Calculated properties

| Crystal | System | Method | Remark | Result |
|---|---|---|---|---|
| α-cristobalite SiO2(101) with 4.9 single silanols per nm² | reaction O-InMe2* + O3 → O-InMe(OOOMe)* (oxidant's insertion; following O-H* + InMe3 → O-InMe2* + CH4; the grafted In is bonded to one O and one OH of the surface), 1.63 nm² cell | transition-state theory on RPBE//r²SCAN+rVV10 | not checked against measurements; one determinant describes ozone poorly; the surface has already gained unpaired spins | log10 of the rate constant in s⁻¹ from the adsorbed state at 100 °C 11.1 |
| gaseous SH(NEt2) | name: (diethylamido)hydridosulfur | ωB97M-V//ωB97X-D3(BJ) | not checked against measurements; spin-contaminated | anion VDE (anion is a weakly bound complex of fragments) 2.65 eV |
| N2 molecule at an interstitial site in amorphous InGaZnO with an In:Ga:Zn ratio of 2:2:1 | mean over sites beside voids, Fermi level at the conduction band minimum, against N2 gas | DD-PBE0 | a learned potential made the glass; not checked against measurements; without dispersion | formation energy at charge 0 1.17 eV |
| In-Ga-Zn oxide (amorphous, 1:3:6 metal atomic ratio) | Ga atom (with a share of the trapped electrons; neighbours O at 1.79, 1.85, 1.87 and 1.93 Å; nearest metal In at 3.05 Å; 2.28 Å from the defect) at an O vacancy (charge 0; the missing O was bonded to 2 In, 1 Ga and 1 Zn; nearest metals Zn at 1.8 Å, In at 1.8 Å, Ga at 2.3 Å, In at 2.6 Å and Zn at 3.3 Å) | r²SCAN | such values missed their lab check; a learned potential made the glass; it may ionize in a larger cell | C_Q(⁷¹Ga) 31.7 MHz; η (EFG) 0.44 |